Computed values

r²SCAN+rVV10 predicts that Ag2ScGaSe4 in I-4 (remark: without LO-TO splitting) has a highest optical phonon frequency at Γ of 283 cm-1.
r²SCAN+U+rVV10 predicts that V6O5F19 in Cm, #8 (remark: without LO-TO splitting) has a highest optical phonon frequency at Γ of 1040 cm-1.
DFT-r2SCAN gives RbB3N2H12 in P21/c, #14 (remark: without LO-TO splitting) a highest optical phonon frequency at Γ of 3469 cm-1.
r²SCAN+rVV10 gives MgZnSe2 in Pmn21, #31 (remark: without LO-TO splitting) a highest optical phonon frequency at Γ of 313 cm-1.
r²SCAN+U gives YCrGeO5 in Pbam, #55 (remark: without LO-TO splitting) a highest optical phonon frequency at Γ of 867 cm-1.
r²SCAN+rVV10 gives SrCl2·6H2O in P321, #150 (remark: without LO-TO splitting) a highest optical phonon frequency at Γ of 3666 cm-1.
DFT-r2SCAN predicts that Y2Ru2O7 pyrochlore (remark: without LO-TO splitting) has a highest optical phonon frequency at Γ of 698 cm-1.
DFT-r2SCAN gives Ta5Sb4 in I4/m, #87 (remark: without LO-TO splitting) a highest optical phonon frequency at Γ of 211 cm-1.
r²SCAN+U predicts that MnCr2GeSe6 in R3, #146 (remark: without LO-TO splitting) has a highest optical phonon frequency at Γ of 258 cm-1.
DFT-r2SCAN predicts that inverse perovskite Ti3InN (remark: without LO-TO splitting) has a highest optical phonon frequency at Γ of 615 cm-1.
DFT-r2SCAN predicts that SrPtWO6 in P312, #149 (remark: without LO-TO splitting) has a highest optical phonon frequency at Γ of 765 cm-1.
DFT-r2SCAN gives Ba3Al2HfO8 in P-3m1, #164 (remark: has imaginary modes; without LO-TO splitting) a highest optical phonon frequency at Γ of 867 cm-1.
DFT-r2SCAN predicts that YCo2Ge2 in I4/mmm, #139 (remark: without LO-TO splitting) has a highest optical phonon frequency at Γ of 296 cm-1.
DFT-r2SCAN predicts that MgInAlS4 in I-4, #82 (remark: without LO-TO splitting) has a highest optical phonon frequency at Γ of 450 cm-1.
DFT-r2SCAN gives LiCrSnS4 in Imma (remark: without LO-TO splitting) a highest optical phonon frequency at Γ of 394 cm-1.
r²SCAN+rVV10 predicts that AgInTeSe in I212121, #24 (remark: without LO-TO splitting) has a highest optical phonon frequency at Γ of 198 cm-1.
DFT-r2SCAN predicts that Ba3Sc4O9 in R-3m, #166 (remark: has imaginary modes; without LO-TO splitting) has a highest optical phonon frequency at Γ of 728 cm-1.
r²SCAN+rVV10 predicts that Pb2CdBr6 in P-3, #147 (remark: without LO-TO splitting) has a highest optical phonon frequency at Γ of 142 cm-1.
r²SCAN+rVV10 gives GeSb2Se4 in R3m (remark: without LO-TO splitting) a highest optical phonon frequency at Γ of 217 cm-1.
DFT-r2SCAN predicts that ZnGaAlF6 in P312, #149 (remark: without LO-TO splitting) has a highest optical phonon frequency at Γ of 566 cm-1.
r²SCAN+rVV10 predicts that HgAsP in C2, #5 (remark: without LO-TO splitting) has a highest optical phonon frequency at Γ of 383 cm-1.
r²SCAN+U+rVV10 gives Fe(AsF3)2(AsF6)2 in P21/c, #14 (remark: without LO-TO splitting) a highest optical phonon frequency at Γ of 771 cm-1.
DFT-r2SCAN gives Na4B2O5 in C2/c, #15 (remark: without LO-TO splitting) a highest optical phonon frequency at Γ of 1387 cm-1.
DFT-r2SCAN gives AgTaF6 in P42/mcm, #132 (remark: has imaginary modes; without LO-TO splitting) a highest optical phonon frequency at Γ of 692 cm-1.
DFT-r2SCAN gives Ga3AlP4 in I-42m, #121 (remark: without LO-TO splitting) a highest optical phonon frequency at Γ of 445 cm-1.
DFT-r2SCAN gives MgAl2Si2 in P-3m1, #164 (remark: without LO-TO splitting) a highest optical phonon frequency at Γ of 388 cm-1.
DFT-r2SCAN gives chantalite (CaAl2SiO4(OH)4) (remark: without LO-TO splitting) a highest optical phonon frequency at Γ of 3769 cm-1.
DFT-r2SCAN gives La6ZrO12 in R-3, #148 (remark: has imaginary modes; without LO-TO splitting) a highest optical phonon frequency at Γ of 609 cm-1.
r²SCAN+U gives BaMgCo2F8 in P-1, #2 (remark: without LO-TO splitting) a highest optical phonon frequency at Γ of 501 cm-1.
r²SCAN+U gives ZnNiTiO4 in Imma (remark: without LO-TO splitting) a highest optical phonon frequency at Γ of 697 cm-1.
DFT-r2SCAN predicts that Sm3(BO3)S3 in P-1, #2 (remark: without LO-TO splitting) has a highest optical phonon frequency at Γ of 1299 cm-1.
DFT-r2SCAN predicts that K3PuO4(OH)2·2H2O in P21/c, #14 (remark: without LO-TO splitting) has a highest optical phonon frequency at Γ of 3573 cm-1.